Computed values

Within DFT (r2SCAN), Ca2Cd2P2Se [R-3m] is found to have an electronic permittivity by r2SCAN of 7.96.

Within r²SCAN+rVV10, titanium nitride fluoride [P4/mmm, no. 123] is found to have a net magnetic moment of 0.00 μB/atom.

Within DFT (r2SCAN), a neutral Mg-site vacancy (VMg) in RhMg2B6 [Pbam, no. 55] (Mg-rich) is found to have a formation energy of 2.72 eV.

Within hybrid DFT (HSE06), LuGdCaO4 [Imma, no. 74] is found to have a calculated least direct gap of 5.39 eV and a calculated band gap with spin-orbit coupling of 5.20 eV.

Within hybrid DFT (HSE06), Mg3HfSn4I18 [P3] is found to have a calculated band gap with spin-orbit coupling of 2.41 eV, a density of 4.42 g/cm³ and an energy above competing phases of 14 meV/atom.

BeHf4Zr2Cl12 [P-1] was studied in r²SCAN+rVV10, where its volume equals 24.4 Å³/atom.

Within hybrid DFT (HSE06), SnPbTe2 [R-3m, no. 166] is found to have a calculated least direct gap of 0.66 eV and a calculated band gap with spin-orbit coupling of 0.06 eV.

GaIr2 [Pnma, no. 62] was studied in DFT (r2SCAN), where its volume equals 14.1 Å³/atom.

LaGeSe [P4/nmm, no. 129] was studied in DFT (r2SCAN), where its volume equals 26.2 Å³/atom.

Sn2Ga9KO16 [R-3m, no. 166] was studied in DFT (r2SCAN), where its net magnetic moment equals 0.00 μB/atom.

B2SO6 [Ibam, no. 72] was studied in diffusion Monte Carlo on cohesion (with LDA's fixed nodes), where its cohesive energy by diffusion Monte Carlo equals 5.47 eV per atom.

Within DFT (r2SCAN), IrYO4 [P21/c, no. 14] is found to have a density of 7.88 g/cm³, an energy above competing phases of 11 meV/atom and a cohesive energy of 5.87 eV/atom.

SnLiSi3P4 [C2/m, no. 12] was studied in r²SCAN+rVV10, where its mean surface energy of the equilibrium shape equals 0.41 J/m², its share of the equilibrium shape on its main form of face equals 40 %, its flatness of the equilibrium shape equals 1.11, its elongation of the equilibrium shape equals 2.89, its sphericity of the equilibrium shape equals 0.77 and its formation energy of a 5 nm particle equals -0.176 eV per atom.

Measurements on SnWO4 (Pnna) find a band gap of 1.7 eV (α, orthorhombic). Within DFT (LDA), tin(II) tungstate [Pnna, no. 52] is found to have a calculated band gap of 0.79 eV.

Within DFT (r2SCAN), a Bi5La3O12(100) slab [I-43m, no. 217] is found to have a surface energy of 0.72 J/m2.

Within DFT (r2SCAN), YAsF14B2 [P21/m, no. 11] is found to have a volume of 11.9 Å³/atom.